PET-MAD-S 1.6 (machine-learned potential) run on rhombohedral KAsF6, +3% strain along the [11-20] axis, no transverse cell relaxation finished: total energy per atom referenced to zero strain = 1.504 meV atom⁻¹, uniaxial stress (tension positive) = 1.057 GPa
PBEsol run on GeSi2O6 in #21, +3% strain along the [010] axis, no transverse cell relaxation finished: total energy per atom referenced to zero strain = 5.870 meV atom⁻¹, uniaxial stress (tension positive) = 4.475 GPa
SevenNet-0 (machine-learned potential) run on ordered Hf0.75Zr0.25O2 in #115, +3% biaxial strain parallel to (100), zero out-of-plane strain finished: total energy per atom referenced to zero strain = 18.68 meV atom⁻¹, average of the two in-plane principal stresses (tension taken as positive) = 7.891 GPa
PBE run on ordered Sn0.25Si0.75 in #115, applied [100]–[001] shear of +5.4% finished: total energy per atom referenced to zero strain = 12.20 meV atom⁻¹, shear component of the stress tensor = 3.027 GPa
PBE+D3(BJ) run on HfTiSn3S5Se5 in #156, -2.25% biaxial strain parallel to (0001), zero out-of-plane strain finished: total energy per atom referenced to zero strain = 11.74 meV atom⁻¹, average of the two in-plane principal stresses (tension taken as positive) = -3.676 GPa
GFN1-xTB (tight binding) run on ordered Ga0.75Al0.25N in #6, applied [010]–[001] shear of +1.5% finished: total energy per atom referenced to zero strain = 0.490 meV atom⁻¹, shear component of the stress tensor = 0.821 GPa
MACE-MPA-0 (machine-learned potential) run on Ni3Sn2Bi2 in Cm, -3% biaxial strain in the (010) plane finished: total energy per atom referenced to zero strain = 13.84 meV atom⁻¹, average of the two in-plane principal stresses (tension taken as positive) = -4.008 GPa
CHGNet 0.3.0+D3(BJ) (machine-learned potential) run on ordered AlSe0.5S0.5 in #187, ε_biax = +2.4% in the (0001) plane finished: total energy per atom referenced to zero strain = 6.522 meV atom⁻¹, average of the two in-plane principal stresses (tension taken as positive) = 2.155 GPa
PBEsol run on Mg2ZnO3 in #164, uniaxially strained by -2% along [0001] finished: total energy per atom referenced to zero strain = 3.624 meV atom⁻¹, uniaxial stress (tension positive) = -5.842 GPa
PET-OMAD-S (machine-learned potential) run on GeTiO4 in P-421m, +0.8% biaxial strain in the (001) plane finished: total energy per atom referenced to zero strain = 1.315 meV atom⁻¹, average of the two in-plane principal stresses (tension taken as positive) = 2.634 GPa
PET-MAD-S 1.6 (machine-learned potential) run on Mo2ReS5Se, sheet, -1% uniaxial strain along a shortest lattice vector finished: total energy per atom referenced to zero strain = 0.838 meV atom⁻¹, uniaxial stress as force per unit width (positive for tension) = -0.980 N/m
PET-OMAD-S (machine-learned potential) run on Cr2VWMn4 in #166, ε_biax = +2.25% in the (0001) plane finished: total energy per atom referenced to zero strain = 10.46 meV atom⁻¹, average of the two in-plane principal stresses (tension taken as positive) = 6.556 GPa
LDA run on rock-salt SnSe in #225, ε_biax = +1.6% in the (001) plane finished: total energy per atom referenced to zero strain = 5.303 meV atom⁻¹, average of the two in-plane principal stresses (tension taken as positive) = 2.440 GPa
r2SCAN run on thortveitite-type Zn2V2O7, uniaxially strained by -2.4% along [100] finished: total energy per atom referenced to zero strain = 1.544 meV atom⁻¹, uniaxial stress (tension positive) = -1.694 GPa
PBEsol run on ordered AlAs0.5Sb0.5 in #160, ε_biax = -0.5% in the (0001) plane finished: total energy per atom referenced to zero strain = 0.551 meV atom⁻¹, average of the two in-plane principal stresses (tension taken as positive) = -0.652 GPa
PBE run on K5RbS6 in Amm2, -1.5% biaxial strain in the (100) plane finished: total energy per atom referenced to zero strain = 1.625 meV atom⁻¹, average of the two in-plane principal stresses (tension taken as positive) = -0.541 GPa
MACE-MPA-0 (machine-learned potential) run on ScZr3Si4 in #44, +3% biaxial strain parallel to (001), zero out-of-plane strain finished: total energy per atom referenced to zero strain = 30.88 meV atom⁻¹, average of the two in-plane principal stresses (tension taken as positive) = 8.531 GPa
PET-OMAD-S (machine-learned potential) run on ordered In0.5Al0.5As in #156, uniaxially strained by +1.2% along [0001] finished: total energy per atom referenced to zero strain = 1.140 meV atom⁻¹, uniaxial stress (tension positive) = 1.223 GPa
SevenNet-0 (machine-learned potential) run on BaCaTi2O6 in Fm-3m, +1.5% biaxial strain in the (111) plane finished: total energy per atom referenced to zero strain = 5.743 meV atom⁻¹, average of the two in-plane principal stresses (tension taken as positive) = 4.848 GPa
vdW-DF-C09 run on MoSeTe in #6, ε_biax = -0.8% in the (001) plane finished: total energy per atom referenced to zero strain = 1.766 meV atom⁻¹, average of the two in-plane principal stresses (tension taken as positive) = -1.575 GPa
PET-OMat-S+D3(BJ) (machine-learned potential) run on ferroelectric LiNbO3 in #161, uniaxially strained by +0.8% along [0001] finished: total energy per atom referenced to zero strain = 0.396 meV atom⁻¹, uniaxial stress (tension positive) = 1.484 GPa
PBEsol run on PbRuO4 in #113, ε_biax = -1% in the (100) plane finished: total energy per atom referenced to zero strain = 1.169 meV atom⁻¹, average of the two in-plane principal stresses (tension taken as positive) = -1.281 GPa
GFN1-xTB (tight binding) run on ordered W0.75Mo0.25S2 in #44, uniaxially strained by -4.5% along [100] finished: total energy per atom referenced to zero strain = 22.74 meV atom⁻¹, uniaxial stress (tension positive) = -10.04 GPa
PBE run on Hf3SiO8 in #71, uniaxially strained by +1.6% along [010] finished: total energy per atom referenced to zero strain = 3.466 meV atom⁻¹, uniaxial stress (tension positive) = 6.285 GPa
GFN1-xTB (tight binding) run on anatase TiO2 in I41/amd, +1.5% biaxial strain in the (100) plane finished: total energy per atom referenced to zero strain = 1.553 meV atom⁻¹, average of the two in-plane principal stresses (tension taken as positive) = 1.581 GPa
PET-OMAD-S+D3(BJ) (machine-learned potential) run on InAlN2 in Cm, +2.4% uniaxial strain along [010] finished: total energy per atom referenced to zero strain = 4.503 meV atom⁻¹, uniaxial stress (tension positive) = 4.778 GPa
PBE run on CdSnO3 in #8, ε_biax = +2% in the (100) plane finished: total energy per atom referenced to zero strain = 9.095 meV atom⁻¹, average of the two in-plane principal stresses (tension taken as positive) = 5.452 GPa
PBEsol run on vacancy-ordered double perovskite Cs2SnCl6 in Fm-3m, +2.4% biaxial strain in the (001) plane, other dimensions held finished: total energy per atom referenced to zero strain = 2.496 meV atom⁻¹, average of the two in-plane principal stresses (tension taken as positive) = 0.508 GPa
MACE-MPA-0 (machine-learned potential) run on Ba3SrTe4 in Pm-3m, +2% uniaxial strain along [110] finished: total energy per atom referenced to zero strain = 2.120 meV atom⁻¹, uniaxial stress (tension positive) = 0.794 GPa
PET-MAD-S 1.6 (machine-learned potential) run on Al3GaO6 in Cm, -4.5% biaxial strain in the (010) plane finished: total energy per atom referenced to zero strain = 54.87 meV atom⁻¹, average of the two in-plane principal stresses (tension taken as positive) = -20.94 GPa
PET-OMAD-S (machine-learned potential) run on HfW3C2 in P63/mmc, +2% biaxial strain in the (0001) plane finished: total energy per atom referenced to zero strain = 9.445 meV atom⁻¹, average of the two in-plane principal stresses (tension taken as positive) = 5.709 GPa
PBE run on YSc4N5 in #71, ε_biax = +3% in the (001) plane finished: total energy per atom referenced to zero strain = 27.11 meV atom⁻¹, average of the two in-plane principal stresses (tension taken as positive) = 11.71 GPa